First-principles data

compound, space group, system, method, magnetic moment [μB per atom]
layered Li2MnO3, -, uniaxial [010] strain of -0.8%, DFT-LDA, 0.0
Cu2ZnSiO4, P-3m1, -, DFT (PBEsol), 0.0